First-principles data

## triclinic Ir8Te9S3 (space group P1, triclinic)
optB88-vdW results
remark: doubtful: it includes the strain energy of another functional's geometry
E_mix (ref. Ir2S3 and Ir2Te3, both Pbcn): 85.12 meV/atom

## Ag8Ge (space group I4/mmm), (100) surface, 17.2 Å film
r²SCAN results
mean density of states in a window of roughly ±0.2 eV centred on EF: 0.287 states/eV per atom

## tetragonal PbB2Se4 (space group I422, tetragonal), (100) surface, film 7.4 angstroms in thickness
r2SCAN+rVV10 results
calculated energy band gap: 1.92 eV

## AgCu4Al2, (100)-oriented film, around 8 Å in thickness, indices relative to the ordered structure's axes, outermost Ag exchanged for Ir
HISS results
workfunction: 4.35 eV

## ThCr2Si2-type LaCo2Si2 (space group I4/mmm, tetragonal), neutral Co-on-Si antisite defect (Co_Si), 25-atom cell, chemical potentials of the pure elements
GGA-PBEsol results
energy of formation: 2.33 eV

## tetragonal SnGe2 (space group I41/amd, tetragonal), (001) surface, 9.0 Å layer with hydrogen surface passivation
r2SCAN+D3(BJ)+SOC results
ionisation energy: 4.68 eV

## Ta2Si (space group I4/mcm), Ru substituting for Ta, 1 in 16
GGA-PBEsol results
ΔE_sub: 0.42 eV

## rhombohedral Sr2ScBiO6 (space group R-3, rhombohedral)
r²SCAN results
enthalpy of formation: -2.70 eV/atom

## Na2GeSe3 (space group P21/c), P substituting for Se (site 2 of 3), 1 in 12
LDA results
remark: doubtful: it includes the strain energy of another functional's geometry
ΔE_sub: 2.32 eV

## tetragonal CaMg5Y4 (space group P4/mmm, tetragonal), (101) surface, film 11.1 angstroms in thickness
LDA results
remark: doubtful: it includes the strain energy of another functional's geometry
surface energy γ: 1.16 J/m^2

## triclinic LaMo11Ir4 (space group P1, triclinic), far configuration
MACE-MPA-0 (machine-learned potential) results
remark: doubtful: the cells may differ in a second way, such as a distortion that only some of them made, so their differences needn't come from the stated change
pair interaction energy E_int (negative values indicate attraction): -0.345 eV

## monoclinic Hf2Zr3C2N3 (space group Cm, monoclinic), neutral C vacancy (V_C) (next to 6 Zr), calculated in a cell of 30 atoms
HSE results
mean density of states in a window of roughly ±0.4 eV centred on EF: 0.244 states/eV per atom

## triclinic Ag4Ga4Se7S (space group P1, triclinic)
r2SCANh results
remark: doubtful: it includes the strain energy of another functional's geometry
E_mix (ref. AgGaS2 and AgGaSe2, both Pna21): 1.436 meV/atom

## TiNiAl5 (space group P4/mmm), Pt substituting for Ni, 1 in 4
SevenNet-0 (machine-learned potential) results
ΔE_sub: -0.82 eV

## rhombohedral Al4C3 (space group R-3m), Na substituting for Al (1-fold site), 6.25% Na
PBEsol+D3(BJ)+SOC results
remark: doubtful: the moment doesn't fit the electron count, so bands are partly filled on this k-mesh
total magnetization of the cell: 1.147 μ_B
highest spin magnetic moment among all atomic sites: 0.271 μ_B
maximum magnitude of the site-projected orbital moment: 0.000 μ_B

## trigonal germanium monosulfide (GeS) (space group P3m1, trigonal), isolated sheet, number of layers: 1
HSE06+BSE results
Eb (lowest direct exciton): 1.044 eV
first bright exciton energy EX: 2.434 eV

## trigonal InAlPSb (space group P3m1, trigonal)
HISS results
calculated energy band gap: 0.77 eV

## RuCoNi (space group I4mm), (100) surface, 10.2 Å film
r2SCAN+rVV10 results
workfunction: 4.56 eV

## trigonal In3AlAs4 (space group P3m1, trigonal), neutral As-on-Al antisite defect (As_Al), 32-atom cell, chemical potentials of the pure elements
optB86b-vdW results
remark: doubtful: it includes the strain energy of another functional's geometry
energy of formation: 1.82 eV

## rhombohedral BaPtGa2 (space group R-3m, rhombohedral), (11-20) surface, film 8.6 angstroms in thickness
r2SCAN+SOC results
workfunction: 3.19 eV

## benitoite-type BaSi4O9, Cd dopant on a Si site (Cd_Si) (6-fold site), sublattice concentration 1/8
mTASK results
total magnetization of the cell: 1.996 μ_B
highest spin magnetic moment among all atomic sites: 0.238 μ_B

## tetragonal Ta4NbIr5 (space group P4/mmm, tetragonal), (110) surface, film 8.1 angstroms in thickness
rev-vdW-DF2 results
workfunction: 4.88 eV

## trigonal InAuCuBi (space group P3m1, trigonal), (11-20) surface, film 4.3 angstroms in thickness
GGA-PBEsol results
workfunction: 4.50 eV

## Sr5Pd2In (space group Fmmm), Ba substituting for Sr (3-fold site), 1 in 20
HSE results
mean density of states in a window of roughly ±0.4 eV centred on EF: 0.441 states/eV per atom